First-principles data

Co1 Ge1 Ti1 in #189 ((0001)-plane biaxial strain: -1.5%) was studied in DFT-PBE, where its largest atomic spin magnetic moment equals 0.106 Bohr magnetons, its total energy per atom referenced to zero strain equals 4.716 meV atom⁻¹ and its average in-plane normal stress (+ tensile, − compressive) equals -3.662 GPa.

C3 N1 Zr4 in #221 was studied in DFT-PBEsol, where its electronic density of states near the Fermi level (within about 0.2 eV) equals 0.205 states/eV per atom.

ScVZn2 in P4/mmm (spins alternating (100) planes) was studied in DFT (LDA), where its electronic density of states near the Fermi level (within about 0.4 eV) equals 0.989 states/eV per atom and its largest atomic spin magnetic moment equals 0.000 Bohr magnetons.

Fe5 Mn3 in #35 was studied in DFT-PBEsol, where its unit-cell parameter a equals 2.761 angstrom, its unit-cell parameter b equals 3.920 angstrom, its c equals 15.84 angstrom, its ρ equals 8.602 g cm⁻³, its average nearest-neighbor distance equals 2.389 angstrom and its minimum distance from Fe to its nearest neighbors equals 2.397 angstrom.